Computed values

Formula; Space group; System; Functional; Result
N5Nb4Ti; Immm, #71; -; PBE+SOC; near-Fermi-level density of states (DOS, window half-width ≈ 0.2 eV) 0.363 states/eV per atom
Hf3Ti2N5; R-3m; -0.8% biaxial strain in the (0001) plane; GGA-PBE; "near-Fermi-level density of states (DOS, window half-width ≈ 0.2 eV) 0.397 states/eV per atom; strain energy 2.175 meV per atom; mean biaxial stress (tension positive) -3.891 GPa"